Computed values

- dissociative electron attachment to gas-phase RuO₂Br yielding RuO₂⁻ + Br: B2GP-PLYP-D3(BJ)//ωB97X-D3(BJ) (remark: not checked against measurements) thermodynamic energy threshold E_thr at 0 K 0.86 eV
- electron-impact ion-pair formation of Ir⁺ and I⁻ from gas-phase IrI: B2GP-PLYP-D3(BJ)//ωB97X-D3(BJ) (remark: not checked against measurements; a ground state's spin is unsure) thermodynamic energy threshold E_thr at 0 K 8.51 eV
- gas-phase negative ion formation via e⁻ + RuH₂F₂ → RuHF₂ + H⁻: r²SCAN-D4//ωB97X-D3(BJ) (remark: not checked against measurements) thermodynamic energy threshold E_thr at 0 K 1.83 eV
- gas-phase ion-pair formation e⁻ + Ta(NtBu)(NEt2) → Ta(NEt2)⁻ + NtBu⁺ (rearranged) + e⁻: ωB97M-V//ωB97X-D3(BJ) (remark: not checked against measurements) thermodynamic energy threshold E_thr at 0 K 11.65 eV